| Crystal | Symmetry | Theory | Modulus of rigidity [GPa] | Young's modulus [GPa] |
|---|---|---|---|---|
| ScPO₄ | Cmcm | r2SCAN+U | 65 | 161 |